r²SCAN+rVV10 predicts that the reaction Si-C + H2O → Si-OH + H-C of one molecule with one Si-C bond in a-SiCN:H (21 at.% H, Si₄₆N₃₂C₂₆H₂₈) (pre-reactive complex, single site picked for low TS energy, d(Si–C) = 1.92 Å, attacked Si coordination 2 N + 2 C, leaving C coordination 1 H + 3 Si, angles to the bond at C = 84°, 111°, 113°) (remark: the glass is a bond-switching model) has a distance from the attacked Si to the leaving C of 1.98 Å, a distance from the attacked Si to the molecule's O of 1.87 Å, a distance from the molecule's O to the transferred H of 1.05 Å and a distance from the leaving C to the transferred H of 2.63 Å. HSE06 on r²SCAN geometries gives a Ga atom (bonded to 4 O at 1.83 to 1.89 Å) in InGaZnO₄ quenched into the amorphous state at 3 K ps⁻¹ (defect-free, melt-quenched sample 8) (remark: such values missed their lab check; a learned potential made the glass) a quadrupole coupling C_Q of ⁷¹Ga of -19.8 MHz. DFT (r2SCAN) gives Ag at the Σ27 (115)[1-10] symmetric tilt grain boundary in fcc Cu (substituting on the most compressed Cu site, one solute atom per 1.00 nm²) (remark: this method missed its lab check) a segregation energy from a substitutional site in bulk Cu (negative if bound) of 0.22 eV. r²SCAN+rVV10 gives an anatase TiO₂ supercell of 12 formula units with 2 Ti replaced by La and 1 O vacancy (most favorable arrangement found, P1 symmetry, no external stress) (remark: not checked against measurements; the anatase cell is partly reconstructed) an effective coordination number of Ti of 5.1, a largest displacement of Ti from its ideal site of 0.95 Å and a largest displacement of O from its ideal site of 1.41 Å. B2GP-PLYP-D3(BJ)//ωB97X-D3(BJ) predicts that the gas-phase electron-impact dissociative ionization ZnHCl + e⁻ → Cl⁺ + ZnH + 2e⁻ (remark: not checked against measurements) has a thermochemical threshold energy at 0 K of 17.46 eV. ωB97M-V//r²SCAN+rVV10 with a CCSD(T) cluster correction gives the reaction OH* + iPrOH → OiPr* + H2O (iPrOH = isopropanol) on amorphous SiO2 with 4.1 OH per nm² (1.45 nm² cell) (remark: not checked against measurements; one patch of a glass that a learned potential made; the slab has a lower form) a reaction energy (from the separated reactants to the separated products) of -0.19 eV. binary-encounter-Bethe (BEB) theory on Hartree-Fock orbitals with an ωB97M-V threshold gives gaseous B(PH3) (name: (phosphine)boron) (remark: not checked against measurements; a ground state's spin is unsure) a total electron-impact ionization cross section at 8 eV of 0.235 Å², a total electron-impact ionization cross section at 10 eV of 0.872 Å², a total electron-impact ionization cross section at 12 eV of 1.65 Å², a total electron-impact ionization cross section at 15 eV of 2.56 Å², a total electron-impact ionization cross section at 20 eV of 4.21 Å² and a total electron-impact ionization cross section at 30 eV of 6.29 Å². optB88-vdW//r²SCAN+rVV10 predicts that the reaction Mo(PhEt)2 → C16H19Mo* + H* (by C-H scission; Mo(PhEt)2 = bis(ethylbenzene)molybdenum) at a full inhibitor layer of pyridine (bound by pyridine → C5H4N* + ½ H2; 4.6 per nm²), less one molecule per cell, on Mo (110), bare (1.54 nm² supercell) (remark: not checked against measurements; a spectator ligand has slipped on or left its metal; a structure isn't fully relaxed) has a transition-state energy (relative to the separated reactants) of 0.98 eV, a shift of the transition-state energy by the inhibitor (inhibited less uninhibited surface, each at its best site) of 3.85 eV and a reaction energy (from the separated reactants to the adsorbed products) of -0.26 eV. DFT (PBEsol) gives w-Ga₀.₇₅Sc₀.₂₅N:Lu with Lu at 16.7% of cation sites (stress-free, Ga₂₈Sc₁₂Lu₈N₄₈ SQS supercell, one configuration) (remark: not checked against measurements) a lattice constant a of 3.369 Å and a lattice constant c of 5.183 Å. DFT (PBEsol) predicts that HfO₂ in the orthorhombic Pbcn structure with 3.12% Ba on the cation sublattice and 1.56% charge-compensating vacancies on the O sublattice (0% biaxial strain relative to the polar phase's (001) plane, lowest-energy orientation for this phase, one Hf₃₁BaO₆₃ SQS cell) (remark: not checked against measurements) has an energy relative to the polar Pca21 film of 80.7 meV per formula unit. ωB97M(2)//PBE0-D3(BJ) predicts that the gas-phase reaction MoCl4(NCMe)2 → MoCl4(NCMe) + MeCN (NCMe: acetonitrile) (remark: this method missed its lab check) has a bond dissociation enthalpy at 298 K of 51.7 kJ/mol. r²SCAN with spin–orbit coupling predicts that LuRe₂ [P6₃/mmc, hexagonal] (cell and coordinates from the r²SCAN meta-GGA) has a mean Fermi velocity of 4.28 ×10⁵ m/s. LDA on r²SCAN+rVV10 geometries predicts that an unsupported 6-cation-layer HfO₂ (010) slab cleaved from the antipolar Pbca phase (indexing cell 10.0 Å × 5.2 Å × 5.0 Å, H₂O uptake of 2 per 50 Å² per side) (remark: the same calculation in r2SCAN+rVV10 missed its lab check) has a surface energy (mean of both faces, relative to the crystal and free H2O at 0 K) of 0.36 J/m2 and an energy change from the bare film (per H2O taken up, negative if favorable) of -2.621 eV. a collision-limit estimate on PBE0-D3(BJ) gives the gas-phase reaction Ti(vinyl)Cl3 → TiCl3 + vinyl (remark: not checked against measurements) a log10 of an upper bound on the high-pressure rate constant in s⁻¹ (200 °C) of -7.9, a log10 of an upper bound on the high-pressure rate constant in s⁻¹ (300 °C) of -3.3 and a log10 of an upper bound on the high-pressure rate constant in s⁻¹ (400 °C) of -0.1. HSE06 on r²SCAN geometries gives an O atom (bonded to 2 In, 1 Ga and 1 Zn; 3.52 Å from the defect) at an O vacancy (charge 0; the missing O was bonded to 1 In, 1 Ga and 1 Zn; nearest metals In at 1.4 Å, Zn at 1.9 Å, Zn at 2.7 Å, Ga at 3.1 Å and In at 3.4 Å) in amorphous In-Ga-Zn oxide (In:Ga:Zn = 4:2:3) (remark: such values missed their lab check; a learned potential made the glass; the sign means little, as η is near 1) a quadrupole coupling C_Q of ¹⁷O of 3.35 MHz. r²SCAN+rVV10 predicts that the reaction Zn(CH3CN)* + CH3CN(g) → Zn(CH3CN)2* at a top Zn atom (originally bonded to 4 Cl) on δ-ZnCl2(100) (1.82 nm² cell) (remark: not checked against measurements; a state may be metastable) has a reaction energy of the ligand's uptake of -0.45 eV.